Simulation summary

Compound & Space group & Functional & Bulk modulus B$_{0}$ [GPa] \\
\hline
orthorhombic BiAg$_{3}$ & Pmmn, no. 59 & r2SCAN meta-GGA & 75 \\
hexagonal SnPdY & P$\bar{6}$2m, no. 189 & r2SCAN meta-GGA & 103 \\
monoclinic FeMnCl$_{4}$ & C2/m, no. 12 & r2SCAN+U+rVV10 & 25 \\
rhombohedral ordered LaIn$_{0.25}$Al$_{0.75}$ & R$\bar{3}$m, no. 166 & r2SCAN meta-GGA & 52 \\
trigonal IrBa$_{6}$O & P$\bar{3}$1m, no. 162 & r2SCAN+rVV10 & 13 \\
monoclinic C$_{6}$H$_{6}$OS$_{4}$ & Cc, no. 9 & r2SCAN+rVV10 & 12 \\
Sc4In2CN & P-3m1 & r2SCAN meta-GGA & 99 \\
Mg3Ru2PdSn3 & P-62m & r2SCAN meta-GGA & 113 \\